First-principles data

prereaction complex for the insertion WCl5(g) + GeH2(g) → W(GeH2Cl)Cl4(g), doublet by ωB97X-D3(BJ) → ΔS(298 K, 1 bar) relative to separated reactants -150.4 J/(mol K), W···H separation in the additional bonding contact between the reactants 1.85 Å, W-H Mayer bond order (extra bond between the reactants) 0.47, overall charge on the first reactant's atoms by Hirshfeld (stockholder) partitioning -0.06 e, integrated spin density on the atoms of reactant 1 1.00
product complex of the gas-phase ligand exchange Nb((CH3)3CN)(N(CH3)2)3 + BCl3 → Nb((CH3)3CN)(N(CH3)2)2Cl + BCl2N(CH3)2, singlet by ωB97X-D3(BJ) → ΔS(298 K, 1 bar) relative to separated reactants -222.1 J/(mol K), N···B separation in the additional bonding contact between the reactants 1.58 Å, N-B Mayer bond order (extra bond between the reactants) 0.81, overall charge on the first reactant's atoms by Hirshfeld (stockholder) partitioning 0.48 e